one-shot HSE06 on r²SCAN+rVV10 orbitals and geometries predicts that a vacuum-separated Hf0.5Zr0.5O2 (101) slab containing 7 cation planes and constructed from the nonpolar orthorhombic structure (space group Pbcn) (Miller indices referred to a 4.9 × 5.7 × 5.2 Å cell, alternating Hf and Zr planes, clean surface) (remark: not checked against measurements; the k-mesh can miss a band edge) has an EA (bulk band edge, mean of both faces) of 1.49 eV.
r²SCAN+rVV10 gives an unsupported (112) nanosheet comprising 8 cationic layers of t-ZrO2 (P42/nmc) (clean surfaces, biaxial strain ε = +1.5%, indices of the 3.6 × 3.6 × 5.2 Å bulk cell) (remark: not checked against measurements; it may have no barrier to the lower form; only metastable; the k-mesh can miss a band edge) an EA (bulk band edge, mean of both faces) of 2.55 eV.
one-shot HSE06 on r²SCAN+rVV10 orbitals and geometries predicts that a free-standing (110) film of 5 cation layers cut from polar orthorhombic (Pmn21) HfO2 (indexed on a 3.4 × 5.1 × 3.8 Å cell, with 1 HF taken up on each face per 47 Å² cell) (remark: not checked against measurements; sensitive to the arrangement of H; the k-mesh can miss a band edge) has an EA (bulk band edge, mean of both faces) of 2.93 eV.
one-shot HSE06 on r²SCAN+rVV10 orbitals and geometries gives a freestanding anatase-phase (I41/amd) TiO2 nanosheet with (112) faces and 6 cation layers (2 H2O adsorbed on each surface per 29 Å² cell) (remark: not checked against measurements; sensitive to the arrangement of H; one-shot gaps come out too wide in this compound; the k-mesh can miss a band edge) an EA (bulk band edge, mean of both faces) of 3.23 eV.